ordered GaTe0.25Se0.625S0.125 in P3m1, -1.5% uniaxial strain along [11-20], other dimensions held
functional: PBE+D3(BJ)
average electron effective mass: 0.12 m_e

ordered Sn0.5Si0.25Ge0.25Te2 in Pmmm
functional: r2SCAN
density of states within about 0.4 eV of the Fermi energy: 0.697 states/eV per atom

CaSnO2 in P4mm
functional: rev-vdW-DF2
volume per atom: 17.5 A^3/atom

RuSi2 in Fm-3m
functional: RPBE
DOS at EF: 0.909 states/eV per atom

HfWCN in P4/mmm
functional: r2SCAN
computed Eg: 0.00 eV

VNbSe4 in Cmmm
functional: PBE
volume per atom: 22.5 A^3/atom

ordered Ga0.5Al0.5N in P3m1
functional: PBE
reciprocal of the direction-averaged inverse hole effective mass: 0.613 m_e

Mg2ZnO3 in C2/m
functional: revTPSS
computed Eg: 3.16 eV